Ti2ZrRuO8 (Immm) | DFT (r2SCAN) (remark: doubtful: it includes the strain energy of another functional's geometry) | energy of mixing from TiRuO4 and TiZrO4 in the Cmmm structure 11.09 meV/atom